DFT results

According to r2SCAN ΔSCF on r2SCAN+rVV10 geometries, a surface Ti atom (bonded to 5 O, and to F of the adsorbate; 2.2 Å below the adsorbate-free surface's top heavy atom) beside reacted F2 (split into 2 × F (on Ti)) on chlorinated rutile TiO2(110), with 2.6 terminal Cl and 2.6 bridging Cl per nm² (adsorbed at an areal density of 0.87/nm²) (remark: its lab check passed, but had no case like this; its calibration, in a metal, may not carry over; other products may be lower; less sure, as electrons probably drifted into a level that the hole pulls down; less sure for a transition metal in a compound) has a Ti 2p3/2 core-level binding energy (CLBE, from the surface's pre-adsorption vacuum level, aligned to one measured peak) of 464.79 eV.